Computed values

| crystal | symmetry | case | theory | remark | result |
|---|---|---|---|---|---|
| SiO<sub>2</sub> on (001) silicon | - | added N atom (bonded to 2 H at 1.01 Å and 1 Si at 1.72 Å; 0.6 Å into the amorphous SiO2 from the interface) at a Si dangling bond (backed by three Si, a model of the Pb1 centre) with added NH2 (charge 0; 0.6 Å into the amorphous SiO2 from the interface) in a stack | PBEsol ΔSCF on HSE06 geometries | atoms' shifts narrowly missed their lab check; one small model of the interface | XPS binding energy of N 1s from the silicon valence-band edge, calibrated to a single measured peak 397.85 eV |
| OH-terminated amorphous SiO<sub>2</sub> (4.1 OH nm⁻²) | - | reaction Mo(MeCp)(CO)2(NO) → Mo(MeCp)(CO)(NO)* + CO (Mo(MeCp)(CO)2(NO) = dicarbonyl(methylcyclopentadienyl)(nitrosyl)molybdenum), 1.45 nm² cell, gas at 10 Pa | transition-state theory on rev-vdW-DF2//r2SCAN+rVV10 | this method missed its lab check on sticking probabilities; a lower path may exist; one patch of a glass that a learned potential made; the slab has a lower form; with estimated vibrations | log10 of the site-normalised net rate (s⁻¹) at 150 °C, parallel reactions not considered -13.1; log10 of the site-normalised net rate (s⁻¹) at 250 °C, parallel reactions not considered -11.0; log10 of the site-normalised net rate (s⁻¹) at 350 °C, parallel reactions not considered -9.6; log10 of the site-normalised net rate (s⁻¹) at 450 °C, parallel reactions not considered -8.5 |
| ligand-loss step on N/Ti-terminated TiN(100) (Ti(HN(CH<sub>3</sub>)<sub>2</sub>)(NH)* → Ti(NH)* + HN(CH<sub>3</sub>)<sub>2</sub>*) | - | - | RPBE//rev-vdW-DF2 | - | energy barrier for the surface reaction from the adsorbed initial state 1.02 eV |
| chlorine incorporated in place of oxygen in an amorphous In-Ga-O network (In-to-Ga ratio of 1 to 5) | - | at an O site originally bonded to Ga at 1.87 Å, Ga at 1.89 Å, In at 2.13 Å | HSE06 (relaxed in HSE06) | a learned potential made the glass; not checked against measurements; one site in one model; includes a lasting rearrangement of the glass | (+/-) CTL below the CBM -0.32 eV |
| an O vacancy in amorphous In-Ga-Zn oxide (In:Ga:Zn = 3:1:1) | - | 168-atom sample no. 6, Fermi level at the conduction band minimum, against ½O2 | HSE06 (relaxed in HSE06) | a learned potential made the glass; not checked against measurements | minimum formation energy among the sites for charge +2 1.63 eV; minimum formation energy among the sites for charge 0 2.29 eV |
| CH3CO adsorbed on Ru(0001) precovered with 13.8 O per nm² | - | 1.02 nm² cell | rev-vdW-DF2 | this method missed its lab check on clean surfaces | formation energy referenced to gas-phase CH<sub>4</sub>, H<sub>2</sub>O and H<sub>2</sub> 2.83 eV; shift in adsorption energy vs. the clean surface (positive if weaker) 1.45 eV |
| rhombohedral Nb<sub>6</sub>Zn<sub>7</sub> | R-3m, #166 | - | r²SCAN | - | hexagonal lattice constant a 5.048 Å; lattice parameter c (hexagonal setting) 27.268 Å |
| MoSi<sub>2</sub> thermal ALD with alternating MoCl<sub>4</sub> and SiH<sub>2</sub>I<sub>2</sub> pulses, MoCl<sub>4</sub> first, on Si-terminated tetragonal MoSi<sub>2</sub>(112) | - | doses: 10 Pa for 2 s then 100 Pa for 10 s, with 5 s purges | a mean-field microkinetic model on r2SCAN+rVV10//rev-vdW-DF2 (worse than guessing on published processes) | this model missed its lab check; some by-products' volatility is assumed; no growth of MoSi2; that may be false, as this functional puts deposition too far uphill | net growth per cycle (GPC) of Mo at 400 °C 0.016 atoms/nm²; net growth per cycle (GPC) of Si at 400 °C 0.0055 atoms/nm² |